Calculated properties

compound, space group, theory, result
orthorhombic RbAgI2, "Cmcm, No. 63", r2SCAN+SOC, valence spin splitting 0.00 meV; valence spin splitting coefficient α 0.00 eV Å; conduction spin splitting 0.00 meV; conduction spin splitting coefficient α 0.00 eV Å
monoclinic Ba4AlNbO8, "P2_1/c, No. 14", r2SCAN+SOC, valence spin splitting 0.00 meV; valence spin splitting coefficient α 0.00 eV Å; conduction spin splitting 0.00 meV; conduction spin splitting coefficient α 0.00 eV Å
Na2TiSe3, P21/m, r2SCAN+SOC, valence spin splitting 0.00 meV; valence spin splitting coefficient α 0.00 eV Å; conduction spin splitting 0.00 meV; conduction spin splitting coefficient α 0.00 eV Å
CaNbSbO6, P-31c, r2SCAN+SOC, valence spin splitting 0.00 meV; valence spin splitting coefficient α 0.00 eV Å; conduction spin splitting 0.00 meV; conduction spin splitting coefficient α 0.00 eV Å
tetragonal Mg6CdZnO8, "P4/mmm, No. 123", r2SCAN+SOC, valence spin splitting 0.00 meV; valence spin splitting coefficient α 0.00 eV Å; conduction spin splitting 0.00 meV; conduction spin splitting coefficient α 0.00 eV Å
monoclinic C12H6O3, "C2/c, No. 15", r2SCAN+SOC, valence spin splitting 0.00 meV; valence spin splitting coefficient α 0.00 eV Å; conduction spin splitting 0.00 meV; conduction spin splitting coefficient α 0.00 eV Å
rhombohedral CsRhS2, "R-3m, No. 166", r2SCAN+SOC, valence spin splitting 0.00 meV; valence spin splitting coefficient α 0.00 eV Å; conduction spin splitting 0.00 meV; conduction spin splitting coefficient α 0.00 eV Å
tetragonal CsKNa2S2, "P4mm, No. 99", r2SCAN+SOC, valence spin splitting 0.00 meV; conduction spin splitting 0.00 meV